Computed values

F-terminated Si(100)-(2×1) (one F per dimer atom), etch step (*Ge)(*Si)(*SiF)SiF + F2(g) → (*Ge)(*SiF)SiF2 + *SiF (F2 breaking the Si-Si back bond; Ge in place of one of the site's Si neighbours), 1.18 nm² supercell by r²SCAN+rVV10 => Δμ_⊥ per cell (outward positive, post-step minus pre-step surface, any gas product gone) -0.06 e Å